DFT results

| crystal | symmetry | system | functional | specific surface energy [J m⁻²] |
|---|---|---|---|---|
| cubic antiperovskite Ca3AuN (221) | - | - | r²SCAN+rVV10 | 0.99 |
| BaPt$_4$GaGe | Cmmm | (0 2 1) facet | r²SCAN+rVV10 | 1.24 |
| Sr$_3$FeRhO$_6$ | R$\bar{3}$c | (12$\bar{3}$2) facet | DFT-r2SCAN | 1.21 |
| Mg$_2$TeO$_5$ | Cmcm | (1 0 0) facet | DFT-r2SCAN | 0.93 |
| Sc3Ni2 | P-1 | (100) surface, no spin | DFT-r2SCAN | 1.35 |
| α-bismuth telluride | - | (0001) facet | r²SCAN+rVV10 | 0.15 |
| MgIrSi | Pnma | (1 0 1) facet | DFT-r2SCAN | 1.42 |
| Cs$_3$PrO$_3$ | C2/m | (0 2 1) facet | DFT-r2SCAN | 0.22 |
| Mg$_4$TeO$_7$ | F$\bar{4}$3m | (1 1 0) facet | DFT-r2SCAN | 0.85 |
| TmAgMo2O8 | P2/c | (10-2) surface | DFT-r2SCAN | 0.48 |
| Y$_2$GaSn | P2$_1$/m | (2 0 $\bar{1}$) facet | DFT-PBEsol | 1.18 |
| NiWO4 | P21/c | (11-1) surface | r²SCAN+U+rVV10 | 0.72 |
| VMnCoGa | F-43m | (111) surface | DFT-r2SCAN | 2.00 |
| Zr3Al | Pm-3m | (100) surface | DFT-r2SCAN | 1.79 |
| ZrOS | P213 | (221) surface | r²SCAN+rVV10 | 1.16 |
| TiFeCoAl | F$\bar{4}$3m | (2 1 0) facet, NM calculation | DFT-r2SCAN | 3.27 |